First-principles data

Within rev-vdW-DF2, the band of the Si-O stretch of OH bonded to Si (mixed with the bend of OH bonded to Si; motion of the slab's own bonds; the lower in wavenumber of 2 such; 2 modes per cell) at the reacting site after the step Hf-O-H* + HfCl4 → Hf-O-HfCl3* + HCl (earlier: HfCl4 binds at O-H and loses Cl as HCl, then H2O replaces the grafted group's Cl with OH, releasing HCl (three times)) on SiO2(101) (α-cristobalite, 4.9 single silanols/nm²) (cell covering 1.6 square nanometres) (remark: not checked against measurements; the product may have lower forms) is found to have an infrared intensity I⊥ (per cell, field perpendicular to the surface plane) of 17 km/mol.